Calculated properties

According to r2SCAN+SOC, n-type conduction in BeSe (beryllium selenide) (P4<sub>2</sub>/mnm, no. 136) has a peak thermoelectric power factor per relaxation time at 300 K of 5.6 ×10¹⁰ W/(m K² s), a peak thermoelectric power factor per relaxation time at 600 K of 20 ×10¹⁰ W/(m K² s) and a peak thermoelectric power factor per relaxation time at 900 K of 44 ×10¹⁰ W/(m K² s).
According to r2SCAN+U, SnIn<sub>2</sub>MnO<sub>6</sub> (R3, no. 146) (remark: without LO-TO splitting) has an ω<sub>max</sub>(Γ) of 621 1/cm.